{"compound": "CaYNi4Si4", "space_group": "Cmmm", "method": "r2SCAN", "net spin moment [Bohr magnetons per atom]": 0.00}